According to strained cells' stresses (r²SCAN), Bi3Mo2AsO12 [P1] has a longitudinal elastic modulus (AMSET input) of 97 GPa.
At the Boltzmann equation in the hybrid HSE06 level, orthorhombic Zr₃PdC [Cmcm, no. 63] shows an off-diagonal share of the lattice thermal conductivity at 300 K in an HSE06 BTE calculation of 1.26 % and a HSE06-BTE average phonon linewidth normalized by frequency at 300 K of 0.59 %.
According to r2SCAN meta-GGA, orthorhombic Ce₂Pt₈P [Amm2, no. 38] (remark: the magnetic order is undecided) has a largest local moment of 0.91 Bohr magnetons, a saturation magnetization of 0.11 T, a magnitude of the spin polarization at the Fermi level of 45 % and an energy advantage of parallel spin alignment over the best alternative arrangement of 1 meV per magnetic atom.
At the r²SCAN+rVV10 level, hexagonal Sc₆CoSb₂ [P-62m, no. 189] shows a magnetic moment per atom of 0.37 μB per atom.
According to r2SCAN meta-GGA, a (150)-oriented orthorhombic YSn₂ surface [Cmcm, no. 63] has a work function φ of 4.03 eV.
According to HSE06 hybrid DFT, wurtz-stannite Cu₂ZnSiS₄ has a magnetic moment per atom of 0.00 μB per atom.
At the r²SCAN, from the optical spectrum level, orthorhombic Mg₅Cd₆ [Cmmm, no. 65] shows a conduction-electron plasma energy of 6.55 eV.
At the r2SCAN meta-GGA level, cubic Nb₂MoRu [Fm-3m, no. 225] shows a r.m.s. velocity on the Fermi surface of 5.91 10⁵ m/s, an a-axis plasma frequency of 4.64 eV, a plasma energy along the b direction of 4.64 eV and a plasma frequency for light polarized along c of 4.64 eV.
At the r²SCAN+rVV10 level, the (102) surface of Hg3BeTe4 [I-42m] shows a specific surface energy of 0.31 J/m^2.
At the r²SCAN+rVV10 level, a (0001)-oriented rhombohedral In₃Se₄ surface [R-3m, no. 166] shows a work function φ of 5.17 eV.
According to r²SCAN+DMFT on the frontier bands at 600 K, paramagnetic, monoclinic ZrVO₄ [P2/c, no. 13] (bands: r2scan, kelvin: 600) has a paramagnetic DMFT energy gap in a low-energy model of the frontier bands of 2.1 eV and a long-lived local moment along one axis from paramagnetic DMFT on the frontier bands of 1 Bohr magnetons.
At the G0W0 with the Bethe-Salpeter equation (from r²SCAN) level, SiPN3 [P21] shows a lowest direct exciton energy (G0W0+BSE) of 6.16 eV and a computed exciton binding energy Eb accounted for in the optical band gap of 0.67 eV.
At the Boltzmann equation in the hybrid HSE06 level, trigonal BaBi₂O₆ [P-31m, no. 162] shows a proportion of κ_lat carried by interband phonon tunnelling at 300 K in HSE06 of 2.98 %, a max-to-min anisotropy ratio of the phonon thermal conductivity at 300 K from HSE06 BTE calculations of 2.13, a phonon thermal conductivity κph in the direction where it is lowest, from the Boltzmann equation with HSE06 at 300 K of 2.61 W/(m K), a HSE06 average phonon linewidth-to-frequency ratio at 300 K of 1.4 % and an orientationally averaged κph at T = 300 K from the BTE with HSE06 force constants of 4.57 W/(m K).
At the r²SCAN+DMFT at 600 K with no U on the anions, paramagnetic, from the conductivity under 0.5 eV level, tetragonal ZrNbN [P4/nmm, no. 129] shows a DMFT plasma frequency from the optical conductivity below 0.5 eV of 5.20 eV.
At the r²SCAN+rVV10 level, a (211)-oriented tetragonal Ga₃AlP₄ surface [I-42m, no. 121] shows a specific surface energy of 1.26 J/m^2.
At the r2SCAN meta-GGA level, rhombohedral Ca₃ZnO₄ [R-3c, no. 167] shows a computed band gap of 3.04 eV.